PBEsol ΔSCF on r2SCAN+rVV10 geometries gives a C atom (in C6H6N; bonded to H and 2 C; one of 5 alike) of the adsorbed product of the step OH* + aniline → NHPh* + H2O on hydroxylated α-cristobalite SiO2(101) (single silanols, 4.9 OH/nm²) (adsorbate coverage of 0.61 per nm²) (remark: its lab check passed, but had no case like this; the product may have lower forms) a C 1s binding energy (referenced to the vacuum level of the adsorbate-free surface, calibrated to one measured line) of 289.95 eV.

RPBE ΔSCF on r2SCAN+rVV10 geometries predicts that a C atom (bonded to O and W; one of 5 alike) of intact adsorbed W(CO)6 on Mo(110)-(2×1)-O (θ = 1/2, 3-fold hollow sites) (adsorbate coverage of 0.89 per nm²) (remark: its lab check passed, but had no case like this; at best metastable, as a reacted form is lower; a charge-transfer final state, so the main line may lie higher) has a C 1s core-electron binding energy (CEBE) from EF on a scale anchored to one measured line of 285.67 eV.

r2SCAN ΔSCF on r2SCAN+rVV10 geometries predicts that a C atom (in C2H3O; bonded to O and C, and to N of the surface) of reacted acetic acid (split into C2H3O (on N and Si) and OH (on Si)) on clean β-Si3N4(0001) slab (adsorbate coverage of 0.67 per nm²) (remark: its lab check passed, but had no case like this; the surface is metastable, as it has a lower form; other products may be lower; less sure, as electrons probably drifted into a level that the hole pulls down) has a C 1s binding energy (referenced to the vacuum level of the adsorbate-free surface, calibrated to one measured line) of 293.94 eV.

HSE06 ΔSCF on r2SCAN+rVV10 geometries predicts that a C atom (bonded to 2 H, O and C) of intact adsorbed EtOH on bare monoclinic-phase ZrO2 (-111) substrate (adsorbate coverage of 0.75 per nm²) (remark: its lab check passed, but had no case like this) has a C 1s binding energy (referenced to the vacuum level of the adsorbate-free surface, calibrated to one measured line) of 291.88 eV.

r2SCAN ΔSCF on r2SCAN+rVV10 geometries gives a C atom (bonded to H, C and S, and to Ru of the surface) of intact adsorbed thiophene on Ru(0001), with a quarter layer of O in hcp hollows (2×2) (coverage 0.99 per nm²) (remark: its lab check passed, but had no case like this; partly dissociated, with a bond stretched by over 18%; a bond of the surface opens) a C 1s core-electron binding energy (CEBE) from EF on a scale anchored to one measured line of 284.04 eV.

HSE06 ΔSCF on r2SCAN+rVV10 geometries gives a C atom (bonded to 3 H and C; one of 2 alike) of intact adsorbed GaEt3 on clean α-Al2O3(0001) (adsorbate coverage of 0.73 per nm²) (remark: its lab check passed, but had no case like this; at best metastable, as a reacted form is lower) a C 1s binding energy (referenced to the vacuum level of the adsorbate-free surface, calibrated to one measured line) of 289.74 eV.

r2SCAN ΔSCF on r2SCAN+rVV10 geometries predicts that a C atom (bonded to H, C and N; one of 2 alike) of intact adsorbed 1,3-dimethylimidazol-2-ylidene on silicon (100) surface in the 2×1 reconstruction with one chlorine atom bonded to each dimer atom (adsorbate coverage of 0.85 per nm²) (remark: a bond of the surface opens; less sure, as electrons probably drifted into a level that the hole pulls down) has a C 1s binding energy (referenced to the vacuum level of the adsorbate-free surface, calibrated to one measured line) of 291.83 eV.

r2SCAN ΔSCF on r2SCAN+rVV10 geometries predicts that a C atom (bonded to 2 H, O and C; one of 4 alike) of intact adsorbed Si(OEt)4 on pristine CoSi2(111) terminated by a complete Si–Co–Si triple layer (adsorbate coverage of 0.91 per nm²) (remark: its lab check passed, but had no case like this) has a C 1s core-electron binding energy (CEBE) from EF on a scale anchored to one measured line of 286.41 eV.

r2SCAN ΔSCF on r2SCAN+rVV10 geometries gives a C atom (in C8H13Pt; bonded to 3 H and C) of reacted Pt(MeCp)Me3 (split into C8H13Pt (on Si) and CH3 (on Si)) on clean (010) face of orthorhombic NiSi (Pnma, shortest axis b) (adsorbate coverage of 0.89 per nm²) (remark: its lab check passed, but had no case like this; the thin slab distorts; the surface is metastable, as it has a lower form; other products may be lower; the hole is probably overscreened in this small cell; a charge-transfer final state, so the main line may lie higher) a C 1s core-electron binding energy (CEBE) from EF on a scale anchored to one measured line of 285.82 eV.

r2SCAN ΔSCF on r2SCAN+rVV10 geometries gives a C atom (bonded to N and 2 C; C-N 1.30 Å, C-C 1.43 to 1.51 Å) of gaseous N,N'-dimethyl-2,4-pentanediimine (enamine) (Hnacnac) (molecule in vacuo) a C 1s BE (vs. E_vac, one-point calibration to experiment) of 290.73 eV, a C 1s binding energy shift relative to C bonded to 4 H in gas-phase CH4 of -0.11 eV, a ΔBE_initial(C 1s) vs. C bonded to 4 H in CH4(g) of 1.34 eV and a screening term in ΔEB(C 1s) relative to C bound to 4 H in CH4(g) of -1.45 eV.

r2SCAN ΔSCF on r2SCAN+rVV10 geometries gives a C atom (bonded to 2 H, C and S) of intact adsorbed EtSH on hydroxylated m-HfO2(-111) with terminal and bridging OH coverages of 2.3 and 2.3 nm⁻² (adsorbate coverage of 0.76 per nm²) (remark: its lab check passed, but had no case like this) a C 1s binding energy (referenced to the vacuum level of the adsorbate-free surface, calibrated to one measured line) of 290.45 eV.

RPBE ΔSCF on r2SCAN+rVV10 geometries predicts that a C atom (bonded to 3 H and Ga; one of 2 alike) of gaseous chlorodimethylgallium (GaMe2Cl) (isolated molecule) (remark: its lab check passed, but lacked some of these elements) has a C 1s BE (vs. E_vac, one-point calibration to experiment) of 290.19 eV and a C 1s binding energy shift relative to C bonded to 4 H in gas-phase CH4 of -0.65 eV.

HSE06 ΔSCF on r2SCAN+rVV10 geometries gives a C atom (bonded to 3 H and S; one of 2 alike) of gaseous dimethyl disulfide (Me2S2) (molecule in vacuo) a C 1s BE (vs. E_vac, one-point calibration to experiment) of 291.12 eV and a C 1s binding energy shift relative to C bonded to 4 H in gas-phase CH4 of 0.28 eV.

r2SCAN ΔSCF on r2SCAN+rVV10 geometries predicts that a C atom (bonded to F, and to 2 Ru of the surface) of intact adsorbed CF on clean RuAl(110) slab (adsorbate coverage of 1.00 per nm²) (remark: its lab check passed, but had no case like this; at best metastable, as a reacted form is lower) has a C 1s core-electron binding energy (CEBE) from EF on a scale anchored to one measured line of 285.49 eV.

RPBE ΔSCF on r2SCAN+rVV10 geometries gives a C atom (in C5H7O; bonded to 3 H and C; one of 2 alike) of reacted acetylacetone (enol) (split into C5H7O (on Ta) and OH (on Ta)) on bare cubic TaN(100), distorted (coverage 0.65 per nm²) (remark: its lab check passed, but had no case like this; the thin slab distorts; the surface is metastable, as it has a lower form; the slab is probably too thin, so it may be 0.4 eV off; other products may be lower) a C 1s core-electron binding energy (CEBE) from EF on a scale anchored to one measured line of 284.75 eV.

PBEsol ΔSCF on r2SCAN+rVV10 geometries predicts that a C atom (bonded to 3 H and Al; one of 2 alike) of intact adsorbed AlMe2Cl on Ir(111) slab with a p(2×2) array of O adatoms in threefold fcc positions (¼ monolayer) (adsorbate coverage of 0.98 per nm²) (remark: its lab check passed, but had no case like this; at best metastable, as a reacted form is lower) has a C 1s core-electron binding energy (CEBE) from EF on a scale anchored to one measured line of 282.56 eV.

PBEsol ΔSCF on r2SCAN+rVV10 geometries predicts that a C atom (bonded to 3 C and Al; one of 3 alike) of gaseous tris(tert-butyl)aluminium (Al(tBu)3) (molecule in vacuo) (remark: its lab check passed, but lacked some of these elements) has a C 1s BE (vs. E_vac, one-point calibration to experiment) of 289.58 eV and a C 1s binding energy shift relative to C bonded to 4 H in gas-phase CH4 of -1.26 eV.

PBEsol ΔSCF on r2SCAN+rVV10 geometries gives a C atom (bonded to H, C and N; 4.3 Å above the adsorbate-free surface's top heavy atom) of intact adsorbed imidazole on clean TiN(100) slab (adsorbate coverage of 0.86 per nm²) (remark: its lab check passed, but had no case like this; the hole is probably overscreened in this small cell; a charge-transfer final state, so the main line may lie higher) a C 1s core-electron binding energy (CEBE) from EF on a scale anchored to one measured line of 286.51 eV.

PBEsol ΔSCF on r2SCAN+rVV10 geometries gives a C atom (bonded to H, 2 C and Y; C-C 1.41 to 1.42 Å, C-Y 2.65 Å; one of 6 alike) of gaseous tris(ethylcyclopentadienyl)yttrium (Y(EtCp)3) (isolated molecule) (remark: its lab check passed, but lacked some of these elements) a C 1s BE (vs. E_vac, one-point calibration to experiment) of 289.47 eV and a C 1s binding energy shift relative to C bonded to 4 H in gas-phase CH4 of -1.37 eV.

RPBE ΔSCF on r2SCAN+rVV10 geometries predicts that a C atom (in CO; bonded to O, and to 4 W of the surface) of reacted CO2 (split into CO (on W) and O (on W)) on pristine W(110) (adsorbate coverage of 0.88 per nm²) (remark: its lab check passed, but had no case like this; other products may be lower) has a C 1s core-electron binding energy (CEBE) from EF on a scale anchored to one measured line of 284.70 eV.

RPBE ΔSCF on r2SCAN+rVV10 geometries gives a C atom (in C3H9Si; bonded to 3 H and Si; one of 2 alike) of reacted SiMe3Cl (split into C3H9Si (on Si and Ti) and Cl (on Ti)) on clean (001) face of TiSi2 in the C54 structure (adsorbate coverage of 0.64 per nm²) (remark: its lab check passed, but had no case like this; the thin slab distorts; the surface is metastable, as it has a lower form; other products may be lower) a C 1s core-electron binding energy (CEBE) from EF on a scale anchored to one measured line of 284.42 eV.

PBEsol ΔSCF on r2SCAN+rVV10 geometries predicts that a C atom (bonded to 3 H and Al; one of 2 alike) of intact adsorbed AlMe2(OiPr) on AlN(0001), with NH2 on three in four of the top Al atoms and NH3 on the rest (coverage 1.00 per nm²) (remark: its lab check passed, but had no case like this; the slab has an unscreened polarization field; the slab's own field lowers the top's lines by roughly 0.55 eV against the substrate's) has a C 1s binding energy (referenced to the vacuum level of the adsorbate-free surface, calibrated to one measured line) of 287.32 eV.

PBEsol ΔSCF on r2SCAN+rVV10 geometries predicts that a C atom (bonded to 3 H and C; one of 3 alike) of intact adsorbed tBuNH2 on bare NiAl(110) (coverage 1.08 per nm²) (remark: its lab check passed, but had no case like this; the hole is probably overscreened in this small cell) has a C 1s core-electron binding energy (CEBE) from EF on a scale anchored to one measured line of 285.06 eV.

HSE06 ΔSCF on r2SCAN+rVV10 geometries gives a C atom (bonded to 2 H, C and Ru; one of 2 alike) of gaseous (2,4-dimethylpentadienyl)(ethylcyclopentadienyl)ruthenium (Ru(EtCp)(dmpd)) (molecule in vacuo) (remark: its lab check passed, but lacked some of these elements) a C 1s BE (vs. E_vac, one-point calibration to experiment) of 289.07 eV and a C 1s binding energy shift relative to C bonded to 4 H in gas-phase CH4 of -1.77 eV.

PBEsol ΔSCF on r2SCAN+rVV10 geometries predicts that a C atom (bonded to 2 H and 2 C; one of 2 alike) of gaseous (benzene)(1,3-cyclohexadiene)ruthenium (Ru(C6H6)(chd)) (molecule in vacuo) (remark: its lab check passed, but lacked some of these elements) has a C 1s BE (vs. E_vac, one-point calibration to experiment) of 289.85 eV and a C 1s binding energy shift relative to C bonded to 4 H in gas-phase CH4 of -0.99 eV.

RPBE ΔSCF on r2SCAN+rVV10 geometries predicts that a C atom (bonded to H, 2 C and Ru; C-C 1.43 to 1.51 Å, C-Ru 2.22 Å; one of 2 alike) of gaseous tricarbonyl(1,3-cyclohexadiene)ruthenium (Ru(chd)(CO)3) (molecule in vacuo) (remark: its lab check passed, but lacked some of these elements) has a C 1s BE (vs. E_vac, one-point calibration to experiment) of 290.06 eV and a C 1s binding energy shift relative to C bonded to 4 H in gas-phase CH4 of -0.78 eV.